First-principles data

* a-SiO₂ (4.1 OH/nm²), reaction OH* + Si(nBu)(OH)3 → C4H11O3Si* + H2O (Si(nBu)(OH)3 = butyltrihydroxysilane), 10 Pa gas pressure, 1.45 nm² cell: transition-state theory on optB88-vdW//r²SCAN+rVV10 (remark: r2SCAN+rVV10 missed its lab check on sticking probabilities; a higher saddle may lie on the way; one patch of a glass that a learned potential made; the adsorbed and transition states count from slightly different forms of the surface; the reference surface relaxed to a lower form; the slab has a lower form) log10 of the site-normalized net reaction rate in s⁻¹ at 150 °C, with competing channels neglected -4.6, log10 of the site-normalized net reaction rate in s⁻¹ at 250 °C, with competing channels neglected -3.1, log10 of the site-normalized net reaction rate in s⁻¹ at 350 °C, with competing channels neglected -3.3, log10 of the site-normalized net reaction rate in s⁻¹ at 450 °C, with competing channels neglected -3.4
* bare amorphous HfO2, reaction Hf(NMe2)4 → Hf(NMe2)3* + NMe2* (Hf(NMe2)4 = tetrakis(dimethylamido)hafnium) at a full inhibitor layer of butanethiol (bound by BuSH → C4H9S* + H*; 0.8 per nm²), 1.19 nm² cell, gas at 10 Pa: transition-state theory on HSE06-D3(BJ)//r²SCAN+rVV10 (remark: not checked against measurements; an unconfirmed saddle; one patch of a glass that a learned potential made; the product can fall back, so it assumes a further step that takes 1 s; with estimated vibrations) log10 of the site-normalized net reaction rate in s⁻¹ at 150 °C, with competing channels neglected -10.1, log10 of the site-normalized net reaction rate in s⁻¹ at 250 °C, with competing channels neglected -8.1, log10 of the site-normalized net reaction rate in s⁻¹ at 350 °C, with competing channels neglected -6.7
* Ru(0001) (clean surface), reaction Hf(MeCp)2Me2 → Hf(MeCp)Me2* + MeCp* (Hf(MeCp)2Me2 = dimethylbis(methylcyclopentadienyl)hafnium) at a full inhibitor layer of butanethiol (bound by BuSH → C4H9S* + ½ H2; 5.7 per nm²), less one molecule per cell,, 10 Pa gas pressure, 1.57 nm² cell: transition-state theory on optB88-vdW//r²SCAN+rVV10 (remark: not checked against measurements; from a constrained structure, not a true saddle; the final products' energy is unknown; with estimated vibrations) log10 of the site-normalized net reaction rate in s⁻¹ at 150 °C, with competing channels neglected -60.7, log10 of the site-normalized net reaction rate in s⁻¹ at 250 °C, with competing channels neglected -49.7, log10 of the site-normalized net reaction rate in s⁻¹ at 350 °C, with competing channels neglected -42.1
* bare W(110), reaction Hf(NMe2)4 → C8H23HfN4* + H* (by C-H scission; Hf(NMe2)4 = tetrakis(dimethylamido)hafnium) at a full inhibitor layer of pentanenitrile (bound by BuCN → C5H8N* + ½ H2; 2.7 per nm²), 1.48 nm² cell, gas at 10 Pa: transition-state theory on rev-vdW-DF2//r²SCAN+rVV10 (remark: not checked against measurements; a product has no bond to the surface, and might desorb; assumes that the H is carried off; with estimated vibrations) log10 of the site-normalized net reaction rate in s⁻¹ at 150 °C, with competing channels neglected -9.6, log10 of the site-normalized net reaction rate in s⁻¹ at 250 °C, with competing channels neglected -9.0, log10 of the site-normalized net reaction rate in s⁻¹ at 350 °C, with competing channels neglected -8.6
* TiN (100), bare, reaction Ru(tmm)(CO)3 → Ru(tmm)(CO)2* + CO* (Ru(tmm)(CO)3 = tricarbonyl(trimethylenemethane)ruthenium) at a full inhibitor layer of 1,3-diisopropylimidazol-2-ylidene (bound by IiPr → C9H15N2* + ½ H2; 1.7 per nm²), 10 Pa gas pressure, 1.78 nm² cell: transition-state theory on r²SCAN+rVV10 (remark: not checked against measurements; from a constrained structure, not a true saddle; its electronic state is in doubt; the product can fall back, so it assumes a further step that takes 1 s; with estimated vibrations) log10 of the site-normalized net reaction rate in s⁻¹ at 150 °C, with competing channels neglected -13.0, log10 of the site-normalized net reaction rate in s⁻¹ at 250 °C, with competing channels neglected -13.1, log10 of the site-normalized net reaction rate in s⁻¹ at 350 °C, with competing channels neglected -13.1
* Cu(111) (clean surface), reaction CoCp(CO)2 → Co(C5H5)(CO)* + CO* (CoCp(CO)2 = dicarbonyl(cyclopentadienyl)cobalt), 10 Pa gas pressure, 0.88 nm² cell: transition-state theory on optB88-vdW//r²SCAN+rVV10 (remark: r2SCAN+rVV10 missed its lab check on sticking probabilities; a structure isn't fully relaxed; the product can fall back, so it assumes a further step that takes 1 s) log10 of the site-normalized net reaction rate in s⁻¹ at 150 °C, with competing channels neglected -0.7, log10 of the site-normalized net reaction rate in s⁻¹ at 250 °C, with competing channels neglected -3.1, log10 of the site-normalized net reaction rate in s⁻¹ at 350 °C, with competing channels neglected -4.7, log10 of the site-normalized net reaction rate in s⁻¹ at 450 °C, with competing channels neglected -5.8